Computed values

| crystal | space group | system | theory | remark | result | experiment |
|---|---|---|---|---|---|---|
| trigonal Tb2NCl2 | P-3m1, no. 164 | - | r²SCAN+D4 | - | density ρ 6.43 g/cm3; energy above the convex hull of competing phases -27 meV/atom; Fermi-level density of states 0.24 per eV per atom | - |
| monoclinic Cu2CdSiTeS3 | Cm, no. 8 | - | AMSET without the carriers' screening of phonons (r²SCAN's bands fitted to HSE06's, with spin-orbit coupling) | - | μp at 600 K from AMSET 11 cm2/V·s; p-type PF_max (AMSET, 600 K) 16.8 μW/(cm K²); S (AMSET, p = 10¹⁹ cm⁻³, T = 600 K) 487 μV K⁻¹; peak p-type ZT at 600 K with an assumed lattice thermal conductivity 0.68; hole mobility μh at 600 K along the second-highest-mobility axis (AMSET) 8 cm2/V·s; polar optical phonon scattering rate of holes in the pure crystal at 600 K 157.8 per ps | - |
| cubic Y4PdZn | F-43m, no. 216 | (331) slab | DFT (r2SCAN) | - | surface energy 1.17 J m-2 | - |
| Zr2Se3 | C2/m | (001) surface | DFT (r2SCAN) | - | work function 3.35 eV | - |
| In2TeSe | R3m | - | a fit to the RPA's screening (on r²SCAN's bands) | - | screening wavenumber 1.14 Å⁻¹ | - |
| cubic Cd3BeSe4 | P-43m, no. 215 | - | hybrid DFT (HSE06) | - | calculated Eg 2.12 eV | - |
| TiTa3C4 | Pm-3m | - | DFT (r2SCAN) | - | density ρ 12.17 g/cm3; energy above the convex hull of competing phases 1 meV/atom; cohesive energy Ec 8.19 eV atom⁻¹; Fermi-level density of states 0.29 per eV per atom | - |
| orthorhombic AgMg2InSe4 | Pmn21, no. 31 | (120) slab | DFT (r2SCAN) | - | surface energy 0.41 J m-2 | - |
| monoclinic Ba2SnTe3 | C2/c, no. 15 | - | hybrid DFT (HSE06) | - | calculated lowest direct bandgap 2.27 eV | - |
| monoclinic Zr2TaTe6 | C2/m, no. 12 | - | vdW-DF3-opt2 | - | density ρ 7.34 g/cm3; energy above the convex hull of competing phases 27 meV/atom; Fermi-level density of states 0.45 per eV per atom | - |
| trigonal BaSi2 | P-3m1 | - | phonons alone in r²SCAN, at 300 K | - | conduction-electron mean free path at 300 K calculated with r2SCAN plus any correction for spin-orbit interaction 9.1 nm; resistivity due to electron-phonon scattering at 300 K 32.03 uOhm cm | - |
| monoclinic Cu2CdSnSeS3 | Cm, no. 8 | - | DFT (r2SCAN) | - | r2SCAN phonon thermal conductivity in the a direction at 300 K from Boltzmann transport theory 5.80 W/m·K; κ_lat,b (300 K, BTE, r2SCAN) 5.00 W/m·K; c-axis phonon thermal conductivity κph at T = 300 K (Boltzmann transport equation, r²SCAN meta-GGA) 5.08 W/m·K; r2SCAN BTE mean free path Λ50 at 50% thermal conductivity accumulation at 300 K 166.5 nm; average LTC at 300 K excluding isotope scattering, from r2SCAN Boltzmann transport calculations 5.22 W/m·K; fractional four-phonon contribution to the inverse lifetime of heat-carrying phonons at 300 K from Boltzmann transport theory at the r2SCAN level 19.2 % | - |
| orthorhombic ZrSnO4 | Cmmm, no. 65 | - | r²SCAN+rVV10 | - | maximum M2 (longitudinal acoustic mode) 1.11 10⁻¹⁵ s³/kg; maximum Brillouin figure of merit n⁷p²/(ρv) 85.3 10⁻⁹ m² s/kg; pressure dependence of the mean index of refraction d⟨n⟩/dP -2.01 10⁻³ per GPa; maximum stress-optic coefficient 10.2 per TPa | - |
| Sc2SiTe | P63/mmc | temperature: 300, grain: 20 | hybrid DFT (HSE06) | without scattering by electrons; metallic, and in good metals electrons carry most of the heat; the lattice part leaves out scattering by electrons, so may be too high | lattice contribution to the thermal conductivity at 300 K, maximum over all directions (Boltzmann transport, HSE06) 7.69 W/m·K; average isotopically pure lattice thermal conductivity at 300 K (BTE, HSE06) 7.88 W/m·K; lattice contribution to the a-axis thermal conductivity at 300 K (HSE06 + BTE) 7.69 W/m·K; lattice contribution to the thermal conductivity along b at 300 K (Boltzmann transport, HSE06 hybrid functional) 7.69 W/m·K; phonon thermal conductivity along c at 300 K from Boltzmann transport calculations with the HSE06 hybrid functional 7.31 W/m·K | - |
| calcium-ferrite-type CaGa2O4 | Pnma, no. 62 | - | Boltzmann equation in r²SCAN | - | off-diagonal share of the lattice thermal conductivity at 300 K from r2SCAN Boltzmann transport 8.94 %; ratio of maximum to minimum directional lattice thermal conductivity at 300 K from the Boltzmann transport equation with the r2SCAN functional 1.72; smallest principal value of the lattice thermal conductivity tensor at 300 K from the Boltzmann transport equation with r²SCAN 6.21 W/m·K; average relative linewidth ⟨Γ/ω⟩ at 300 K from the r2SCAN phonon Boltzmann equation 2.15 %; r2SCAN direction-averaged lattice thermal conductivity κL at 300 K 7.87 W/m·K | - |
| WMoC2 | Pmm2 | - | DFT (r2SCAN) | - | density ρ 12.15 g/cm3; energy above the convex hull of competing phases 1 meV/atom; cohesive energy Ec 7.37 eV atom⁻¹; Fermi-level density of states 0.17 per eV per atom | - |
| tetragonal Hf2Ni3 | I4/mmm, no. 139 | - | r²SCAN+rVV10 | the magnetic order is undecided | max. atomic moment 0.25 μ_B; magnetisation μ0M 0.00 T; magnitude of the spin polarisation P at the Fermi energy 0.00 %; min(E_non-FM) − EFM -1 meV per magnetic atom | - |
| tetragonal LiSr4CuO4(CO3)2 | I-42m, no. 121 | - | hybrid DFT (HSE06) | - | calculated lowest direct bandgap 3.56 eV; calculated Eg^SOC 2.80 eV | - |
| orthorhombic La3As2Cl | Immm, no. 71 | - | DFT (r2SCAN) | - | bulk modulus 61 GPa | - |
| tetragonal Ga2GeS | I-42d, no. 122 | - | r²SCAN+rVV10 | - | min ω_opt(Γ) 77 1/cm; highest phonon frequency at Γ with the non-analytical term correction 317 1/cm; largest principal static dielectric constant 16.1 | - |
| ilmenite-type LN | R-3, no. 148 | - | HSE06+D3 | - | calculated lowest direct bandgap 5.60 eV; calculated Eg^SOC 5.60 eV; density ρ 4.61 g/cm3; energy above the convex hull of competing phases 38 meV/atom | LiNbO3 (R3c): smallest direct gap = 4.0 eV (single crystal, 298 K, direct transition), optical gap = 3.8 eV (single crystal, onset of fundamental absorption, approximate); LiNbO3 (point group 3m, R3c): density = 4.7 g/cm³ (single crystal) |
| tetragonal Zr5Si2Bi | I4/mcm, no. 140 | - | r²SCAN, from the Fermi surface | - | average Drude plasma frequency 2.42 eV | - |
| tetragonal MoNi8 | I4/mmm, no. 139 | - | DFT (r2SCAN) | - | second-largest principal plasma energy ħω_p as a fraction of the largest 0.89; solar absorptivity of a planar surface 29 %; visible light transmission (VLT) at 10 nm film thickness 12 %; plasmonic FOM (−Re ε/Im ε) at 633 nm 0.47; reflectivity at 633 nm 72 %; reflectance difference between polarizations at 633 nm 2 points | - |
| orthorhombic U2Ni3Si6 | Cmmm, no. 65 | - | DFT (r2SCAN) | - | volume 15.3 Å^3/atom | - |
| orthorhombic Ca2AlF7 | Pnma, no. 62 | - | DFT (r2SCAN) | - | bulk modulus 78 GPa | - |
| garnet-type Sr3Sc2Ge3O12 | - | - | r²SCAN with the gap of HSE06, with independent particles | - | maximum principal long-wavelength index of refraction 1.82; single-oscillator energy E0 10.9 eV | - |
| tetragonal NaAcS2 | I41/amd, no. 141 | - | hybrid DFT (HSE06) | - | ΔHf -2.02 eV atom⁻¹ | - |
| cubic HfAs | Fm-3m, no. 225 | spin-orbit: if heavy | the bands' velocities (r²SCAN, with PBEsol's spin-orbit correction) | - | unscreened free-carrier plasma energy (r2SCAN meta-GGA, any SOC correction included) 6.58 eV | - |
| rhombohedral W6Mo | R-3, no. 148 | - | DFT (r2SCAN) | - | density ρ 17.95 g/cm3; energy above the convex hull of competing phases 4 meV/atom; cohesive energy Ec 7.65 eV atom⁻¹; Fermi-level density of states 0.40 per eV per atom | - |
| Rh2SnSb | Pmc21 | - | r²SCAN+rVV10 | - | second-largest principal plasma energy ħω_p as a fraction of the largest 0.60; solar absorptivity of a planar surface 49 %; visible light transmission (VLT) at 200 nm film thickness 0.00 %; plasmonic FOM (−Re ε/Im ε) at 555 nm 0.00; reflectivity at 555 nm 52 %; reflectance difference between polarizations at 555 nm 16 points | - |
| orthorhombic TiTa6Mo5 | Cmmm, no. 65 | (010) slab | r²SCAN+rVV10 | - | surface energy 3.03 J m-2 | - |
| elpasolite Cs2KInF6 | Fm-3m | - | evGW0 from r²SCAN | - | Eg^dir (evGW₀) 10.66 eV | - |